Simulation summary

1. disordered RuO₂ layer on Ru(0001), with 3.8 OH per nm² (a model of ruthenium's native oxide), reaction C5H7O2* + H2O → Hacac + OH* at a full inhibitor layer of acetylacetone (enol) (bound by Hacac + OH* → C5H7O2* + H2O; 2.5 per nm²), 1.57 nm² cell: r2SCAN+rVV10 (remark: an unconfirmed saddle; one patch of a glass that a learned potential made; the saddle covers only an earlier part of the step) lower bound for the imaginary normal-mode frequency of the first-order saddle point 65 1/cm, ΔE_ZPE of the transition state with respect to the isolated reactants 0.10 eV
2. AlN(0001), with NH2 on three in four of the top Al atoms and NH3 on the rest, carrying the product of Ru(PhEt)(Et-chd) → Ru(PhEt)* + Et-chd, reaction Ru(PhEt)* + H2 → Ru(H2)* + PhEt (with the co-reactant's H-H bond parted), 1.00 nm² cell: r2SCAN+rVV10 (remark: the polar slab has an unscreened field; the precursor's own reaction is doubtful) lower bound for the imaginary normal-mode frequency of the first-order saddle point 183 1/cm, ΔE_ZPE of the transition state with respect to the isolated reactants 0.09 eV
3. Si(110) surface with each topmost Si atom capped by one hydrogen atom, reaction Si-H* + HfCp(NMe2)3 → Si-Hf(C5H5)(NMe2)2* + HNMe2 (HfCp(NMe2)3 = (cyclopentadienyl)tris(dimethylamido)hafnium), 1.25 nm² cell: r2SCAN+rVV10 lower bound for the imaginary normal-mode frequency of the first-order saddle point 994 1/cm, ΔE_ZPE of the transition state with respect to the isolated reactants 0.02 eV
4. clean Co(0001) surface, reaction C4H7O* + H2 → butanal + H* at a full inhibitor layer of butanal (bound by butanal → C4H7O* + ½ H2; 6.1 per nm²), 1.47 nm² cell: r2SCAN+rVV10 (remark: the reference surface relaxed to a lower form; the surface rearranged as it relaxed) lower bound for the imaginary normal-mode frequency of the first-order saddle point 397 1/cm, ΔE_ZPE of the transition state with respect to the isolated reactants 0.10 eV
5. clean W(110) surface, reaction C2F3O* + H2O → C2HF3O + OH* at a full inhibitor layer of CF3COOH (bound by CF3COOH → C2OF3* + O* + ½ H2; 3.4 per nm²), 1.48 nm² cell: r2SCAN+rVV10 lower bound for the imaginary normal-mode frequency of the first-order saddle point 1130 1/cm, ΔE_ZPE of the transition state with respect to the isolated reactants -0.01 eV
6. bare Ru(0001), reaction C11H19O2* + H2O → Hthd + OH* at a full inhibitor layer of 2,2,6,6-tetramethyl-3,5-heptanedione (enol) (bound by Hthd → C11H19O2* + ½ H2; 1.9 per nm²), 1.57 nm² cell: r2SCAN+rVV10 (remark: the reference surface relaxed to a lower form) lower bound for the imaginary normal-mode frequency of the first-order saddle point 82 1/cm, ΔE_ZPE of the transition state with respect to the isolated reactants 0.07 eV
7. β-Si₃N₄(0001) covered with Cl (6.0 nm⁻²) and NH (6.0 nm⁻²), reaction N-H* + RuCp2 → N-Ru(C5H5)* + CpH (RuCp2 = bis(cyclopentadienyl)ruthenium), 1.50 nm² cell: r2SCAN+rVV10 lower bound for the imaginary normal-mode frequency of the first-order saddle point 1437 1/cm, ΔE_ZPE of the transition state with respect to the isolated reactants -0.18 eV
8. amorphous MoO₃ slab with a surface OH density of 4.1 per nm², modeling the native oxide on molybdenum, reaction C6H11* + H2 → C6H12 + H* at a full inhibitor layer of 3-hexyne (bound by hexyne + H* → C6H11*; 2.7 per nm²), 1.46 nm² cell: r2SCAN+rVV10 (remark: one patch of a glass that a learned potential made) lower bound for the imaginary normal-mode frequency of the first-order saddle point 432 1/cm, ΔE_ZPE of the transition state with respect to the isolated reactants 0.07 eV
9. La₂O₃(0001) (hexagonal, hydroxylated, 10.0 OH/nm²), reaction O-H* + MoF6 → O-MoF5* + HF (with that O pulled off the surface in the product's settled form), 1.20 nm² cell: r2SCAN+rVV10 (remark: an unconfirmed saddle; the slab has a lower form; the surface has many forms, and lower ones may exist) lower bound for the imaginary normal-mode frequency of the first-order saddle point 85 1/cm
10. clean Cu(100) surface, reaction HfCp(NMe2)3 → Hf(NMe2)3* + C5H5* (HfCp(NMe2)3 = (cyclopentadienyl)tris(dimethylamido)hafnium), 1.01 nm² cell: r2SCAN+rVV10 lower bound for the imaginary normal-mode frequency of the first-order saddle point 62 1/cm, ΔE_ZPE of the transition state with respect to the isolated reactants -0.02 eV